With transition-state theory on r2SCAN+rVV10 (no better than guessing on published processes), we obtain for the initial uptake of methylsilane with no inhibitor on bare Si(100), with buckled dimers (p(2×2)) versus amorphous SiO2 with 4.1 OH per nm² (precursor at 10 Pa) (remark: this method missed its lab check on sticking probabilities; first steps on ideal surfaces, not a film's selectivity; one patch of a glass that a learned potential made; the slab has a lower form; this approach missed its lab check on selectivity; uptake on bare Si may be too low) a log₁₀ of the uptake rate on bare Si relative to that on SiO2 (T = 400 °C) of 9.8 and a log₁₀ of the uptake rate on bare Si relative to that on SiO2 (T = 500 °C) of 8.5.